When hexagonal CsTi3Bi5 (space group P6/mmm, No. 191) is calculated with rVV10, the C33 is 27.3 GPa, the C44 is 11.9 GPa and the C66 is 23.1 GPa.
We ran revTPSS on orthorhombic SmScO3 (space group Pnma, No. 62) and found that its C33 is 282 GPa, its C44 is 84.5 GPa and its C66 is 104 GPa.
We ran vdW-DF-cx on orthorhombic perovskite NdScO3 and found that its C33 is 283 GPa, its C44 is 86.9 GPa and its C66 is 104 GPa.
We ran PBE+D3 on EuB6 (space group Pm-3m) and found that its C33 is 456 GPa, its C44 is 66.1 GPa and its C66 is 66.1 GPa. Experimentally, it has a C44 of 60 GPa (single crystal, 200 K, ultrasonic).
When alpha-WB (space group I41/amd) is calculated with BLYP, the C33 is 488 GPa, the C44 is 182 GPa and the C66 is 203 GPa.
We ran OFR2 on Ti2GeC MAX phase and found that its C33 is 314 GPa, its C44 is 125 GPa and its C66 is 109 GPa.
When cubic Laves phase NbCr2 is calculated with LAK, the C33 is 220 GPa, the C44 is 80.6 GPa and the C66 is 80.6 GPa.
When osbornite (TiN) is calculated with MS2, the C33 is 639 GPa, the C44 is 173 GPa and the C66 is 173 GPa. As measured, TiN (Fm-3m) has a C44 of 163 GPa (cubic).